compound; symmetry; theory; magnetic moment [μB per atom]
HfTa2C3; #71; r2SCAN; 0.00
Pa2ReC2; #139; r2SCAN; 0.13